DFT results

clean, dimerized Si₀.₅Ge₀.₅(100) with p(2x2) dimer buckling, S atom (bonded to H and C, and to Si of the surface) of intact adsorbed EtSH, coverage 0.82 per nm² / r²SCAN ΔSCF on r²SCAN+rVV10 geometries (remark: its lab check passed, but had no case like this; one random arrangement of the alloy) / EB(S 2p3/2) (adsorbate-free surface E_vac = 0, calibrated to one experimental line): 169.11 eV
clean Ge(100)-p(2×2) with buckled dimers, S atom (bonded to H and C, and to Ge of the surface) of intact adsorbed BuSH, coverage 0.78 per nm² / HSE06 ΔSCF on r²SCAN+rVV10 geometries (remark: its lab check passed, but had no case like this; less sure, as electrons probably drifted into a level that the hole pulls down) / EB(S 2p3/2) (adsorbate-free surface E_vac = 0, calibrated to one experimental line): 169.01 eV
surface-hydroxylated anatase TiO₂(001) (4.7 OH_t/nm²), S atom (in CH3O3S; bonded to 3 O and C) of the adsorbed product of the step OH* + MeSO3H → O3SMe* + H2O, coverage 0.78 per nm² / HSE06 ΔSCF on r²SCAN+rVV10 geometries (remark: its lab check passed, but had no case like this; the real surface's full reconstruction is left out; the product may have lower forms) / EB(S 2p3/2) (adsorbate-free surface E_vac = 0, calibrated to one experimental line): 174.38 eV
clean Mo(110) surface, S atom (bonded to 4 Mo of the surface) of reacted SF4 (split into S (on Mo) and 4 × F (on Mo)), coverage 0.89 per nm² / PBEsol ΔSCF on r²SCAN+rVV10 geometries (remark: its lab check passed, but had no case like this; other products may be lower) / S 2p3/2 core-level binding energy (CLBE, Fermi-level reference, aligned to one measured peak): 161.78 eV